{"compound": "Ba8Sn3Sb4O24(110)", "space_group": "Cmmm, #65", "method": "DFT (r2SCAN)", "remark": "may be polar", "surface energy [J/m2]": 1.18}
{"compound": "KNO3", "space_group": "R-3c, #167", "method": "r2SCAN+rVV10", "shear modulus [GPa]": 5, "Young's modulus [GPa]": 14, "expt.": "KNO3 (Pnma): shear modulus 7.17 GPa, Young's modulus 18.9 GPa"}
{"compound": "AgBO2", "space_group": "Cc, #9", "method": "DFT (r2SCAN)", "density [g/cm³]": 4.38, "energy above competing phases [meV/atom]": 62}
{"compound": "Li2RhSb", "space_group": "F-43m", "system": "(111) surface", "method": "DFT (r2SCAN)", "remark": "on the second side of (111), nearest to Rh", "barrier to splitting gaseous H2 in r2SCAN [eV]": 0.13, "barrier to splitting adsorbed H2 in r2SCAN [eV]": 0.19, "transition-state energy for splitting H2 in r2SCAN [eV]": 0.13, "energy of H2's fragments side by side in r2SCAN [eV]": -0.72}
{"compound": "Mn2Ga3", "space_group": "P4/m", "method": "DFT (r2SCAN)", "density [g/cm³]": 7.35, "energy above competing phases [meV/atom]": 28, "cohesive energy [eV/atom]": 3.17, "states at Fermi level [per eV per atom]": 0.30}
{"compound": "La4YON4(201)", "space_group": "C2/m, #12", "method": "DFT (PBEsol)", "work function [eV]": 2.04}
{"compound": "ScZrRe3Al", "space_group": "P63mc, #186", "method": "DFT (PBEsol)", "shear modulus [GPa]": 87, "Young's modulus [GPa]": 230}
{"compound": "Li2Rh3Sn", "space_group": "P-3m1", "system": "(01-12) surface", "method": "r2SCAN+rVV10", "work function [eV]": 4.13}
{"compound": "ScPt4Al", "space_group": "I4/mmm", "method": "DFT (r2SCAN)", "density [g/cm³]": 15.40, "energy above competing phases [meV/atom]": -1, "cohesive energy [eV/atom]": 6.19, "states at Fermi level [per eV per atom]": 0.26}
{"compound": "Al3BC", "space_group": "P63/mmc, #194", "method": "DFT (r2SCAN)", "shear modulus [GPa]": 94, "Young's modulus [GPa]": 231}
{"compound": "Mg26ZnS27", "space_group": "F-43m, #216", "method": "r2SCAN, without spin-orbit coupling, over all directions", "electron effective mass [m_e]": 0.28}
{"compound": "Ru2Ta3O10", "space_group": "P21/c", "method": "DFT (r2SCAN)", "shear modulus [GPa]": 93, "Young's modulus [GPa]": 246}
{"compound": "K3MoO5", "space_group": "C2/c", "method": "r2SCAN+U", "largest atomic moment [μB]": 0.93, "magnetisation [T]": 0.07, "lead of parallel spins over the best other order [meV per magnetic atom]": 1}
{"compound": "Al2PBr3", "space_group": "I-42d, #122", "method": "DFT (r2SCAN)", "computed band gap [eV]": 3.32}
{"compound": "Cu7S4", "space_group": "Pnma", "method": "r2SCAN+rVV10", "bulk modulus [GPa]": 94}
{"compound": "SrZn4Se5", "space_group": "P213", "method": "DFT (r2SCAN)", "computed least direct gap [eV]": 1.90}
{"compound": "B9C3N8", "space_group": "R-3m, #166", "method": "DFT (r2SCAN)", "magnetic moment [μB/atom]": 0.00}
{"compound": "Ba2La(CO3)3F", "space_group": "P21/m", "method": "DFT (r2SCAN)", "bulk modulus [GPa]": 71}
{"compound": "TiCr2", "space_group": "P4/nmm, #129", "method": "DFT (r2SCAN)", "magnetic moment [μB/atom]": 0.00}
{"compound": "BaAgAl4Si2", "space_group": "R-3m", "method": "DFT (r2SCAN)", "volume [Å³/atom]": 22.0}
{"compound": "G-phase Hf6Pd16Si7", "method": "DFT (r2SCAN)", "formation energy [eV/atom]": -0.81}
{"compound": "Heusler Pd2ZrAl(110)", "method": "DFT (r2SCAN)", "work function [eV]": 3.89}
{"compound": "Ta17Zn5", "space_group": "P2/m", "method": "DFT (r2SCAN)", "bulk modulus [GPa]": 170}
{"compound": "Y11CuW12O48", "space_group": "C2/m", "method": "r2SCAN+U", "density [g/cm³]": 7.13, "energy above competing phases [meV/atom]": 106}